[r²SCAN+rVV10] 2 Ga_Mg + 1 V_Mg in 16-formula-unit rock-salt MgO, minimum-energy configuration among those sampled, fully optimized, I4/mmm symmetry, a ≤ b ≤ c in pseudocubic notation (remark: not checked against measurements): cell length a = 4.180 angstrom, cell parameter along the b axis = 4.180 angstrom, unit-cell edge length c = 4.192 angstrom, volume per f.u. = 18.31 Å3
[LDA] Ba-substituted Ruddlesden-Popper Sr5Ti4O13 (1 Ba on Sr sites per 2 f.u.), zero stress, C2, axes of the ideal RP cell with a ≤ b (remark: not checked against measurements): cell length a = 3.862 angstrom, cell parameter along the b axis = 3.863 angstrom, unit-cell edge length c = 35.556 angstrom, volume per f.u. = 265.18 Å3, average bond angle at the anions bridging octahedra = 176.7 °
[HSE06] polar orthorhombic (Pca21) HfO2 with Sr on 3.12% of the cation sites and Ta on 6.25% of the cation sites, stress-free, one quasi-random Hf29Ta2SrO64 cell (remark: not checked against measurements): a-axis lattice parameter = 5.256 angstrom, unit-cell edge b = 5.042 angstrom, cell parameter c = 5.073 angstrom
[r²SCAN+rVV10] planar-constrained hexagonal h-AlN with 16.7% of the cations replaced by In and 16.7% by Y, fully relaxed Al32In8Y8N48 supercell, one special quasi-random structure (remark: not checked against measurements): a-axis lattice parameter = 3.473 angstrom, cell parameter c = 4.503 angstrom